{"compound": "PuCu2Ba3O9", "space_group": "C2/m", "method": "r2SCAN shifted to the HSE06 gap", "refractive index at 589 nm (at 6° from a)": 3.09, "refractive index at 589 nm (nearly perpendicular to the ab plane)": 3.59, "refractive index at 589 nm (along b)": 4.57}
{"compound": "BiYRb2S4", "space_group": "P2/m", "method": "r2SCAN shifted to the HSE06 gap + SOC", "refractive index at 589 nm (nearly perpendicular to the ab plane)": 2.53, "refractive index at 589 nm (along b)": 2.85, "refractive index at 589 nm (at 5° from a)": 2.85}
{"compound": "Hf2CaSrO6", "space_group": "Imm2", "method": "r2SCAN shifted to the HSE06 gap", "refractive index at 589 nm (along a)": 1.98, "refractive index at 589 nm (along b)": 1.99, "refractive index at 589 nm (along c)": 2.00}
{"compound": "Ir2Ba3O9", "space_group": "R-3c", "method": "r2SCAN shifted to the HSE06 gap", "refractive index at 589 nm (across c)": 2.64, "refractive index at 589 nm (along c)": 3.07}